DFT results

| crystal | system | theory | remark | result |
|---|---|---|---|---|
| F/γ-TiAl(110) (Al-terminated) | A = 1.37 nm² | r²SCAN+rVV10//rev-vdW-DF2 | not checked against measurements; the surface itself rearranges; lies above a mixture of thinner and denser layers in rev-vdW-DF2; the slab's lower magnetic state isn't used | E_f per adsorbate at 6.6 nm⁻² (average, referenced to F2(g)) -4.59 eV; E_f per adsorbate at 8.8 nm⁻² (average, referenced to F2(g)) -4.58 eV; E_f per adsorbate at 13.1 nm⁻² (average, referenced to F2(g)) -4.65 eV; E_f per adsorbate at 15.3 nm⁻² (average, referenced to F2(g)) -4.66 eV; E_f per adsorbate at 17.5 nm⁻² (average, referenced to F2(g)) -4.67 eV |
| gaseous NbS | name: niobium monosulfide | ωB97X-D3(BJ) | - | niobium–sulfur distance 2.112 Å |